First-principles data

crystal  symmetry  case  theory  remark  result
rutile stannic oxide  -  N-on-O substitution paired with a vacant O site, in the energetically most favorable arrangement on its migration route  HSE06 hybrid DFT  a rival form or path lies close; not checked against measurements  relaxation volume (charge +1, Fermi level at the valence band top) 3.2 Å³; relaxation volume (charge +1, Fermi level at the conduction band bottom) 12.0 Å³
TiN (titanium mononitride)  #225  S hopping between interstitial positions, in its stable configuration S displaces N and occupies its site, at the highest-energy transition state for 3D diffusion, S coordinated by 2 N and 2 Ti  r2SCAN meta-GGA  rough, from a coarse k-mesh  relaxation volume 22.2 Å³
Mo₃Si (trimolybdenum silicide)  #223  Al-on-Mo substitution  r2SCAN meta-GGA  -  relaxation volume (216-site supercell) -0.1 Å³; distance from the defect atom to the nearest Mo atom 2.45 Å; Bader charge of the Al defect atom 2.02 e
fluorite-type CoSi2  Fm-3m  S on Co's site  GGA-PBEsol  not checked against measurements  relaxation volume 8.8 Å³; slope of the formation energy with tensile biaxial strain in the (001) plane -83 meV/%; slope of the formation energy with tensile strain under uniaxial stress along [100] -26 meV/%
RuAl (ruthenium aluminide)  #221  Mn-on-Ru substitution  r2SCAN meta-GGA  -  relaxation volume (216-site supercell) 1.6 Å³; distance from the defect atom to the nearest Al atom 2.67 Å; Bader charge of the Mn defect atom 0.13 e; local magnetic moment of the Mn defect atom along the cell's 3.40 μB
MoSi₂ (molybdenum disilicide)  #139  Zn-on-Si substitution  r2SCAN meta-GGA  -  relaxation volume (225-site supercell) 2.2 Å³; distance from the defect atom to the nearest Si atom 2.55 Å; Bader charge of the Zn defect atom 0.11 e
InGaZnO4  P2/m  vacancy of O next to interstitial H, with its cations ordered, in its lowest form at each charge  HSE06 hybrid DFT  not checked against measurements  relaxation volume (charge +1, Fermi level at the valence band top) 0.5 Å³; relaxation volume (charge +1, Fermi level at the conduction band bottom) 4.2 Å³; slope of the formation energy with tensile biaxial strain in the (001) plane (charge +1, Fermi level at the valence band top) 73 meV/%; slope of the formation energy with tensile strain under uniaxial stress along [100] (charge +1, Fermi level at the valence band top) 7 meV/%
HfZrO4  Pc  vacancy of O next to interstitial H, an ordered alloy, in its lowest form at each charge  r2SCAN meta-GGA  not checked against measurements  relaxation volume (charge -2, Fermi level at the valence band top) 2.3 Å³; relaxation volume (charge -2, Fermi level at the conduction band bottom) -1.9 Å³
Cu  Fm-3m  W on Cu's site  r2SCAN meta-GGA  -  relaxation volume (216-site supercell) 5.9 Å³; distance from the defect atom to the nearest Cu atom 2.57 Å; Bader charge of the W defect atom 0.57 e
diamond (carbon)  -  Ag interstitial defect, in the energetically most favorable arrangement on its migration route  r2SCAN meta-GGA  a rival form or path lies close; this method missed its lab check  relaxation volume (charge 0) 23.8 Å³
wurtzite aluminum nitride  -  C interstitial defect, lowest-energy structure taken separately for each charge  r2SCAN meta-GGA  the spin is unsure; not checked against measurements  relaxation volume (charge 0) 13.2 Å³; slope of the formation energy with tensile biaxial strain in the (001) plane (charge 0) -248 meV/%; slope of the formation energy with tensile strain under uniaxial stress along [100] (charge 0, minimum over orientations) -103 meV/%; slope of the formation energy with tensile strain under uniaxial stress along [100] (charge 0, maximum over orientations) -59 meV/%
θ-Al2O3  C2/m  Hf on Al's site, in its lowest form at each charge  DD-r2SCAN  not checked against measurements  relaxation volume (charge +1, Fermi level at the valence band top) 11.0 Å³; relaxation volume (charge +1, Fermi level at the conduction band bottom) 18.3 Å³; slope of the formation energy with tensile biaxial strain in the (001) plane (charge +1, Fermi level at the valence band top) -243 meV/%; slope of the formation energy with tensile strain under uniaxial stress along [100] (charge +1, Fermi level at the valence band top) -55 meV/%
m-zirconium dioxide  -  Cl-on-O substitution paired with an O self-interstitial, lowest-energy structure taken separately for each charge  DD-r2SCAN  not checked against measurements  relaxation volume (charge +1, Fermi level at the valence band top) 4.0 Å³; relaxation volume (charge +1, Fermi level at the conduction band bottom) 4.3 Å³; slope of the formation energy with tensile biaxial strain in the (001) plane (charge +1, Fermi level at the valence band top) -238 meV/%; slope of the formation energy with tensile strain under uniaxial stress along [100] (charge +1, Fermi level at the valence band top) 27 meV/%
NiAl  Pm-3m  S on Ni's site  r2SCAN meta-GGA  -  relaxation volume (216-site supercell) 7.2 Å³; distance from the defect atom to the nearest Al atom 2.55 Å; Bader charge of the S defect atom -1.77 e
c-boron arsenide  -  H interstitial defect, in the energetically most favorable arrangement on its migration route  GGA-PBEsol  not checked against measurements  relaxation volume (charge +1, Fermi level at the valence band top) 7.5 Å³; relaxation volume (charge +1, Fermi level at the conduction band bottom) 6.4 Å³
fcc platinum  -  substitutional Sn impurity  RPBE  the same calculation in PBEsol missed its lab check  relaxation volume 4.3 Å³; slope of the formation energy with tensile biaxial strain in the (111) plane -46 meV/%; slope of the formation energy with tensile strain under uniaxial stress along [100] -10 meV/%
zinc-blende ZnS  #216  vacant S site, lowest-energy structure taken separately for each charge  HSE06 hybrid DFT  not checked against measurements  relaxation volume (charge 0) -18.3 Å³; slope of the formation energy with tensile biaxial strain in the (001) plane (charge 0) 70 meV/%; slope of the formation energy with tensile strain under uniaxial stress along [110] (charge 0, minimum over orientations) 16 meV/%; slope of the formation energy with tensile strain under uniaxial stress along [110] (charge 0, maximum over orientations) 56 meV/%
zinc-blende silicon carbide  -  Ni-on-Si substitution, lowest-energy structure taken separately for each charge  HSE06 hybrid DFT  not checked against measurements  relaxation volume (charge -1, Fermi level at the valence band top) 3.1 Å³; relaxation volume (charge -1, Fermi level at the conduction band bottom) 3.5 Å³; slope of the formation energy with tensile biaxial strain in the (001) plane (charge -1, Fermi level at the valence band top) -59 meV/%; slope of the formation energy with tensile strain under uniaxial stress along [110] (charge -1, Fermi level at the valence band top) -31 meV/%
hexagonal lanthana  #164  F-on-O substitution paired with a Si-on-La substitution, lowest-energy structure taken separately for each charge  r2SCAN meta-GGA  not checked against measurements  relaxation volume (charge 0) 3.2 Å³; slope of the formation energy with tensile biaxial strain in the (001) plane (charge 0) 25 meV/%; slope of the formation energy with tensile strain under uniaxial stress along [100] (charge 0, minimum over orientations) -8 meV/%; slope of the formation energy with tensile strain under uniaxial stress along [100] (charge 0, maximum over orientations) 11 meV/%
B1 titanium monocarbide  -  Ga-on-Ti substitution  GGA-PBEsol  not checked against measurements  relaxation volume 1.5 Å³; slope of the formation energy with tensile biaxial strain in the (001) plane -39 meV/%; slope of the formation energy with tensile strain under uniaxial stress along [100] -16 meV/%
IrAl  Pm-3m  P trapped at a vacancy of Ir, P next to 8 Al and 6 Ir  r2SCAN meta-GGA  the real crystal is probably full of vacancies, unlike this ideal one; rough, from a coarse k-mesh  relaxation volume 3.0 Å³
β-gallium(III) oxide  #12  vacant O site paired with a vacant O site, lowest-energy structure taken separately for each charge  r2SCAN meta-GGA  not checked against measurements  relaxation volume (charge +2, Fermi level at the valence band top) -0.6 Å³; relaxation volume (charge +2, Fermi level at the conduction band bottom) 13.8 Å³; slope of the formation energy with tensile biaxial strain in the (001) plane (charge +2, Fermi level at the valence band top) 89 meV/%; slope of the formation energy with tensile strain under uniaxial stress along [100] (charge +2, Fermi level at the valence band top) -10 meV/%
cubic boron nitride  -  vacant B site paired with a H interstitial defect, lowest-energy structure taken separately for each charge  DD-r2SCAN  not checked against measurements  relaxation volume (charge -1, Fermi level at the valence band top) 2.4 Å³; relaxation volume (charge -1, Fermi level at the conduction band bottom) 1.8 Å³; slope of the formation energy with tensile biaxial strain in the (001) plane (charge -1, Fermi level at the valence band top, minimum over orientations) -129 meV/%; slope of the formation energy with tensile biaxial strain in the (001) plane (charge -1, Fermi level at the valence band top, maximum over orientations) -81 meV/%; slope of the formation energy with tensile strain under uniaxial stress along [110] (charge -1, Fermi level at the valence band top, minimum over orientations) -92 meV/%; slope of the formation energy with tensile strain under uniaxial stress along [110] (charge -1, Fermi level at the valence band top, maximum over orientations) -32 meV/%
anatase titania  #141  vanadium-on-Ti substitution, lowest-energy structure taken separately for each charge  r2SCAN meta-GGA  not checked against measurements  relaxation volume (charge -1, Fermi level at the valence band top) 0.1 Å³; relaxation volume (charge -1, Fermi level at the conduction band bottom) 0.6 Å³